Computed values

cubic Y2O3 (space group Ia-3), Zn on Y's site, charge 0, spin 1/2, on the Y site with 6 O at a mean 2.28 Å, about C1 symmetry, nucleus: Y with 6 O at 2.22 to 2.33 Å, 2.33 Å from the atom with the most spin | DD-PBE0 on HSE06 geometries (remark: a lower, rearranged state exists; the isotropic part lacks core polarization) | isotropic ⁸⁹Y hyperfine coupling a: 6.23 MHz | axial ⁸⁹Y hyperfine coupling b (A∥ = a + 2b): -0.13 MHz